Simulation summary

formula; space group; case; functional; remark; result
wurtzite Ga0.75Sc0.25N with 8.33% Gd on the cation sublattice; -; fully relaxed, single Ga32Sc12Gd4N48 SQS; r2SCAN; not checked against measurements; c-axis longitudinal acoustic velocity with piezoelectric stiffening 6.73 km/s
C-type Y2O3; -; H at an interstitial site paired with an Al-on-Y substitution, C1 geometry, q = +1; r2SCAN; the structure may be metastable in r2SCAN; "H–O bond length at the defect 0.985 Å; d(H···O) from the defect H to the closest acceptor it faces 1.818 Å; mean Al–O distance (defect Al to 4 O neighbours) 1.838 Å; total spin magnetic moment 0 μB"
the gas-phase dissociative electron attachment e⁻ + SeO2 → SeO⁻ + O; -; -; CCSD(T)//ωB97X-D3(BJ); not checked against measurements; thermochemical threshold at 0 K 2.80 eV
bare amorphous HfO2 surface; -; etch step Br2(g) → Br (on 1 Hf) + Br (on 2 Hf and 1 O) (Br2 breaking its Br-Br bond), simulation cell with a 1.19 nm² cross-section parallel to the surface; RPBE//r2SCAN+rVV10; "not checked against measurements; a lower path may exist; one patch of a glass that a learned potential made"; "activation energy from the initial state 0.27 eV; ΔETS (relative to the separated reactants) 0.29 eV; activation energy of the reverse reaction 0.13 eV; largest cumulative energy rise between any state and a later one on the reaction pathway 0.29 eV"
vacancy left by removing one Si atom from the Rh/Si-terminated (101) surface of MnP-type RhSi; -; lowest-energy displacement pattern found for the top atoms in the termination's own unit cell; PBEsol; not checked against measurements; effective formation energy at 300 °C relative to the stoichiometric bulk crystal 0.99 eV
La-incorporated HfO2/SiO2 on Si(001); -; "O atom (bonded to 2 Si at 1.64 to 1.71 Å and 1 La at 2.67 Å; at the SiO2/HfO2 interface nearest the channel's upper face) in a stack"; r2SCAN ΔSCF on HSE06 geometries; "atoms' shifts narrowly missed their lab check; one small model of the interface"; ΔBE(O 1s) vs. the interior mean of the a-SiO2 on the channel's top surface 0.05 eV
the reaction PtCl2* → PtCl* + Cl* on Si-terminated PtSi(011) (axes b < a < c); -; -; RPBE//rev-vdW-DF2; the surface itself rearranges; activation energy (Ea) relative to the adsorbed reactant state 0.53 eV
Bi3 Sr2; Pnna; r2SCAN-relaxed structure, c < b < a; LAK; without dispersion, so weakly bound layers or chains may lie too far apart; specific Sharvin conductance, (111) plane 0.191 ×10¹⁵ S/m²
clean Si(001)-2×1, with its top two layers of Ge; -; reaction PH3(g) → PH2* + H* (dissociative adsorption) at the two atoms of one dimer (bare Ge and bare Ge), 2.36 nm² cell; rev-vdW-DF2//r2SCAN+rVV10; r2SCAN+rVV10 missed its lab check on barriers; "Ea from the adsorbed state 0.98 eV; energy of the transition state above the separated reactants 0.13 eV; activation energy of the reverse reaction 1.31 eV"
Au(PH3)⁺ formation from gas-phase AuCl(PH3) (e⁻ + AuCl(PH3) → Au(PH3)⁺ + Cl + 2e⁻); -; -; PBE0-D3(BJ)//ωB97X-D3(BJ); not checked against measurements; thermochemical threshold at 0 K 10.99 eV
gaseous ScCp2(OiPr); -; -; PBE0-D3(BJ); -; "total dipole moment 0.62 D; energy of the highest occupied molecular orbital -6.13 eV; calculated HOMO-LUMO energy gap 4.86 eV; ZPE 698.4 kJ/mol; standard-state entropy at 298 K 525 J/(mol K); harmonic wavenumber of the strongest infrared band 802 1/cm"
aqueous cleavage of the Si-O bond of SiF-O at a corner of the cage Si4O6, whose other corners bear H (a cluster model of SiO2) by F⁻; -; 3 additional explicit water molecules, 1 M etchant, associative mechanism; r2SCAN-D4/SMD//B3LYP-D4; "this method missed its lab check; the change with temperature is unreliable; rough, as its top isn't a saddle"; log10 of the reaction rate per bond in 1/s from the Eyring equation at 80 °C with 1 M etchant 5.4
hydroxylated monoclinic ZrO2(-111), with 4.5 bridging OH per nm²; -; "reaction C4H9S* + H2O → BuSH + OH* at a full inhibitor layer of butanethiol (bound by BuSH + OH* → C4H9S* + H2O; 3.0 per nm²), 1.33 nm² cell, gas at 10 Pa"; transition-state theory on HSE06-D3(BJ)//r2SCAN+rVV10; r2SCAN+rVV10 missed its lab check on layers' densities and losses; "Arrhenius activation energy of the surface reaction starting from the adsorbed state at 250 °C 0.66 eV; common logarithm of the forward reaction rate coefficient (per second, from the adsorbed state) at 250 °C 6.0; log10 of the reverse rate constant in s⁻¹ at 250 °C 11.2; Arrhenius activation energy for desorption of the gaseous product at 250 °C 1.05 eV; log10 of the first-order rate constant for desorption of the gaseous product in s⁻¹ at 250 °C 7.6; log10 of the reactive sticking probability at 250 °C -6.5"
SiH2Cl adsorbed on Ni-terminated δ-Ni2Si(100) (axes b < a < c); -; -; rev-vdW-DF2; this method missed its lab check; formation energy (gas-phase references: SiH4, HCl, H2) -2.70 eV
Cu2O(100) with 5.6×10¹⁴ cm⁻² bridging OH (copper native oxide model); -; MoOCl4 adsorbed, cell footprint 1.43 nm²; transition-state theory on HSE06-D3(BJ)//r2SCAN+rVV10; "not checked against measurements; an electron probably moves on adsorption; its electronic state is in doubt"; "Arrhenius activation energy for molecular desorption (250 °C) 2.67 eV; log10[k_des,mol (s⁻¹)] at 150 °C -14.8; log10[k_des,mol (s⁻¹)] at 250 °C -8.6; log10[k_des,mol (s⁻¹)] at 350 °C -4.5; log10[k_des,mol (s⁻¹)] at 450 °C -1.6"
elementary step C2* → 2C* on Al3Sc(111) terminated by both Al and Sc; -; -; harmonic transition-state theory on rev-vdW-DF2; "this method missed its lab check on barriers; the surface itself rearranges"; "log10 kf(200 °C) in s⁻¹ -0.5; log10 kf(300 °C) in s⁻¹ 1.9; log10 kf(400 °C) in s⁻¹ 3.6"
(110) facet of MgF2; -; reaction Mg* + 2 F* + 2 HNMe2(g) → Mg vacancy + Mg(NMe2)2(g) + 2 HF(g) at a top Mg atom (originally bonded to 5 F), simulation cell with a 1.58 nm² cross-section parallel to the surface; HSE06-D3(BJ)//r2SCAN+rVV10; r2SCAN+rVV10 missed its lab check on which materials etch; overall reaction energy per removed atom 8.73 eV
α-cristobalite SiO2(101) with 4.9 F per nm²; -; etch step (*O)3SiF + Cl(g) → (*O)2SiClF + *O• (Cl• breaking the Si-O back bond, from the Si side), 1.63 nm² cell; HSE06-D3(BJ)//r2SCAN+rVV10 with a CCSD(T) cluster correction; "this method missed its lab check on barriers; a lower path may exist; semilocal DFT tends to lower or remove radicals' barriers"; "Ea (from the adsorbed state) 1.96 eV; reverse barrier height 0.54 eV; overall forward barrier (maximum energy rise between any two states in reaction order) 1.96 eV"
dissociation of adsorbed CH3NH into adsorbed CH3 and NH on the Si-terminated (112) surface of tetragonal WSi2; -; -; harmonic transition-state theory on rev-vdW-DF2; "this method missed its lab check on barriers; the surface itself rearranges"; "log10 kf(200 °C) in s⁻¹ -11.6; log10 kf(300 °C) in s⁻¹ -7.4; log10 kf(400 °C) in s⁻¹ -4.4; log10 of the site-normalized backward rate constant in s⁻¹ at unit coverages, 300 °C -14.0"
a single Ni adatom on monolayer WS2; -; unreacted with the surface; r2SCAN+rVV10; this method missed its lab check; energy required to remove the adatom from the surface to vacuum as a free atom 2.99 eV
am-In2O3; -; "In atom (bonded to 5 O; 2.53 Å from the defect) at interstitial H (charge +1; as a hydroxyl; nearest metals In at 2.5 Å, In at 2.6 Å, In at 2.9 Å, In at 3.1 Å and In at 3.3 Å)"; r2SCAN; "not checked against measurements; a learned potential made the glass; the structure isn't a minimum in HSE06; without the cell's charged background, about 0.2 eV higher per unit of positive charge; with the core hole its sign may differ"; "initial-state chemical shift of the In 1s binding energy from its mean in the defect-free film 0.37 eV; initial-state chemical shift of the In 1s XPS binding energy from the same atom's defect-free value 0.60 eV"
gas-phase reaction Zn(OiPr)2 + HF → ZnF(OiPr) + iPrOH; -; -; transition-state theory on CCSD(T)//PBE0-D3(BJ); "not checked against measurements; the saddle lies below the separated products; the reactants first form a complex; the barrier from the reactants' complex may be much higher"; "decadic logarithm of the rate per molecule (s⁻¹) at T = 300 °C with 100 Pa of the co-reactant 6.9; decadic logarithm of the rate per molecule (s⁻¹) at T = 400 °C with 100 Pa of the co-reactant 6.2"
gaseous AlH(AsH3); -; name: (arsine)hydridoaluminium; binary-encounter-Bethe (BEB) theory on Hartree-Fock orbitals with an ωB97M-V threshold; not checked against measurements; "electron-impact TICS at 50 eV 10.2 Å²; electron-impact TICS at 70 eV 9.74 Å²; electron-impact TICS at 100 eV 8.72 Å²; electron-impact TICS at 200 eV 6.16 Å²; electron-impact TICS at 500 eV 3.31 Å²; electron-impact TICS at 1000 eV 1.93 Å²"
the gas-phase ion-pair formation e⁻ + NEtMe → CH3CH2NCH2⁺ + H⁻ + e⁻; -; parent molecule: ethylmethylaminyl radical; r2SCAN-D4//ωB97X-D3(BJ); not checked against measurements; thermochemical threshold at 0 K 9.55 eV
reduced-density amorphous InGaZnO4 (ρ = 4.75 g cm⁻³); -; "O atom (bonded to 1 In, 1 Ga and 1 Zn; 2.16 Å from the defect) at interstitial H (charge +1; as a hydroxyl; nearest metals Ga at 2.4 Å, Zn at 2.5 Å, Zn at 2.7 Å, Zn at 2.7 Å and Zn at 3.2 Å)"; r2SCAN; "such values missed their lab check; a learned potential made the glass; the sign means little, as η is near 1"; "¹⁷O quadrupolar coupling constant C_Q 2.88 MHz; electric field gradient asymmetry parameter 0.98"
Σ9 (221) symmetric tilt grain boundary about the [1-10] axis in CsCl-type NiAl with S in place of Ni; -; GB solute coverage = 1.35 atoms nm⁻²; r2SCAN; a lower structure may exist; "d_min(S-Ni) 2.26 Å; d_min(S-Al) 2.39 Å; grain boundary expansion relative to the clean boundary, measured along the boundary normal 0.05 Å"
first transition state in the aqueous cleavage of the Ga-P bond of Ga(OH)2(H2O)-PH2 (a cluster model of GaP) by acid hydrolysis with H3O⁺; -; "4 further explicit waters, etchant at 1 mol/L, hydrolysis; at this point: H transfer"; ωB97M-V/SMD//B3LYP-D4; -; "Ga-P WBO (bond to leaving group) 0.79; IAO partial charge of the central Ga 1.19 e; net atomic charge of the leaving P from IAO population analysis 0.03 e"
polar o-HfO2 with 6.25% of the cations replaced by Y and 1.56% of the O sites left vacant as compensation; -; film orientation (111), +1% biaxial strain, Hf30Y2O63 simulation cell, one quasi-random structure; r2SCAN+rVV10; not checked against measurements; "unit-cell dimension a 5.263 Å; lattice constant b 5.056 Å; lattice constant c 5.093 Å"
the gas-phase dissociative ionization e⁻ + SiCpMe → SiMe + Cp⁺ + 2 e⁻; -; -; r2SCAN-D4//ωB97X-D3(BJ); not checked against measurements; thermochemical threshold at 0 K 11.11 eV
gas-phase dissociative ionization e⁻ + thd → (CH3)3CCCHC(O)C(CH3)3⁺ + O + 2 e⁻; -; parent molecule: the neutral radical of the 2,2,6,6-tetramethyl-3,5-heptanedionato ligand; ωB97M-V//ωB97X-D3(BJ); not checked against measurements; thermochemical threshold at 0 K 12.26 eV
H_i point defect near the interface of a-HfO2 on a-Al2O3; -; distance to interface 2 = 2.3 Å, in a-HfO2, CN(O) = 1 at q = +1, CN(Hf) = 2 at q = -1, EF - E_VBM(a-HfO2) = 0, μ referenced to H2 molecules; r2SCAN; "one site in one model; the H stays a proton, with its electrons on the stack's own atoms; not checked against measurements"; E_form(q = 0) 1.57 eV
amorphous In-Ga-Zn oxide (In:Ga:Zn = 2:1:1); -; "In atom (neighbours O at 2.06, 2.12, 2.16, 2.18 and 2.29 Å; nearest metal In at 3.07 Å; 2.04 Å from the defect) with the most spin in its sphere at an O vacancy (charge +1; the missing O was bonded to 3 In and 1 Zn; nearest metals In at 2.0 Å, Zn at 2.1 Å, In at 2.3 Å, In at 2.3 Å and In at 3.7 Å)"; r2SCAN; "not checked against measurements; a learned potential made the glass; it may ionize in a larger cell; this method's Ga and In couplings were 30 to 70% too small in two measured radicals; the isotropic part lacks core polarization; this form is never the stable one in HSE06"; "¹¹⁵In isotropic hyperfine coupling constant 1296 MHz; principal hyperfine parameter Aii of ¹¹⁵In (smallest in magnitude) 1259 MHz; principal ¹¹⁵In hyperfine coupling constant of intermediate magnitude 1262 MHz; largest-magnitude principal value of the ¹¹⁵In hyperfine tensor 1367 MHz"